Calculated properties

parallel bilayer of BN in Ab Ab stacking, at +2% biaxial strain, sites lettered from the bottom, anions in capitals; r²SCAN+rVV10 (remark: not checked against measurements); energy relative to Ab Bc stacking: 30.37 meV per unit cell; interlayer spacing between the facing atomic planes: 3.601 Å